Calculated properties

[r2SCAN] TiFeAl₂ [F-43m, cubic]: interband ε2 (0.5 eV) = 42, interband ε2 (0.75 eV) = 21, interband ε2 (1 eV) = 28, interband ε2 (1.25 eV) = 38, interband ε2 (1.5 eV) = 38, interband ε2 (2 eV) = 23
[r2SCAN] RhPdPt [Pmmn, orthorhombic]: interband ε2 (0.5 eV) = 306, interband ε2 (0.75 eV) = 101, interband ε2 (1 eV) = 60, interband ε2 (1.25 eV) = 42, interband ε2 (1.5 eV) = 34, interband ε2 (2 eV) = 22
[r2SCAN+rVV10] Ba₄PI₂Br [P2/m, monoclinic]: interband ε2 (3 eV) = 2.1, interband ε2 (5 eV) = 2.8
[r2SCAN] LaBeGe2 [Cmcm]: interband ε2 (3 eV) = 16, interband ε2 (5 eV) = 9.6